initially bare amorphous InGaZnO4, with O replaced by 2 F at 0.9 per nm², recoil ejection of F from the surface, kick along the outward normal to the F atom, which has 1 F-In and 1 F-Ga bonds to the surface and is outermost, 1.16 nm² cell at 0 K, one trajectory after a recoil of 6.613 eV | r2SCAN molecular dynamics (remark: a learned potential made the glass) | kinetic energy of the F along the normal (at 6.74 fs) 5.64 eV | kinetic energy of the F along the normal (at 14.35 fs) 4.07 eV | kinetic energy of the F along the normal (at 21.78 fs) 2.97 eV | kinetic energy of the F along the normal (at 32.32 fs) 2.04 eV | kinetic energy of the F along the normal (at 44.68 fs) 1.52 eV | kinetic energy of the F along the normal (at 58.57 fs) 1.22 eV